According to DFT (PBE), Ti2PtPdSi2 (Pmn21) (-2.4% uniaxial strain along [001]) has a calculated E_g of 0.00 eV.

At the MS2 level, Ge₂N₂O (Cmc2₁) (+1% equibiaxial strain in (001)) shows a calculated E_g of 3.02 eV.

According to HSE06@PBE, SnGe2SiO8 (Imm2) (at 12 GPa) has a calculated E_g of 4.31 eV.

At the DFT-LDA level, Zr₂LaNaO₆ (P4/mmm) shows a calculated E_g of 3.05 eV.

According to GW (G0W0@PBE), Ga₂B₂N₃As (Pmm2) has a calculated E_g of 1.86 eV.

According to GW (G0W0@PBE), α-quartz SiO2 (P3121) (+2.25% biaxial strain in the (0001) plane) has a calculated E_g of 8.74 eV. Experimentally, unstrained SiO2 (quartz, P3121) has a band gap of 9.0 eV (approximate).

At the DFT-LDA level, Al₂ScInN₄ (P3m1) (same cell size and shape as InGaAl₂N₄) shows a calculated E_g of 1.65 eV.

At the r²SCANh level, SnMgSSe (P6̄m2) shows a calculated E_g of 1.23 eV.

At the rev-vdW-DF2 level, CdMgGe₂O₄ (P4mm) shows a calculated E_g of 0.72 eV.

According to AM05, calcite-type vanadium(III) borate (R3̄c) has a calculated E_g of 0.00 eV.

According to DFT (r2SCAN), TlLi₃Te₃ (Pm3̄m) has a calculated E_g of 0.00 eV.

According to DFT (PBE), ordered Al₀.₅In₀.₅N (R3̄m) (+0.75% [0001] uniaxial strain) has a calculated E_g of 1.51 eV. In the lab, Al0.5In0.5N (alloy, wurtzite, P63mc) shows an optical gap of 2.56 eV (film, sputtered on sapphire, degenerate n-type 10^20-10^21 cm-3, Burstein-Moss shifted).

At the DFT (PBEsol) level, Pt₂PdCoGe₂Si₂ (I4mm) (+0.5% equibiaxial strain in (001)) shows a calculated E_g of 0.00 eV.

According to DFT-LDA, CsPbI₃ (caesium lead iodide) (Pm3̄m) has a calculated E_g of 0.93 eV.

According to r²SCAN+D3(BJ), Li₂NF (P6̄m2) (at 5 GPa) has a calculated E_g of 0.00 eV.

According to GLLB-SC, a freestanding sheet of ReVS₄ has a calculated E_g of 1.56 eV.